Computed values

Formula & Case & Theory & Remark & ΔE$_{seg}$,surf vs interstitial site in bulk WSi$_2$, most stable site on either fracture surface, negative if bound [eV] \\
\hline
interstitial B at the (114)[1$\bar{1}$0] symmetric tilt grain boundary in C11b WSi$_2$ & solute concentration at the boundary of 1 atom/0.82 nm² & r²SCAN & not checked against measurements & -2.90 \\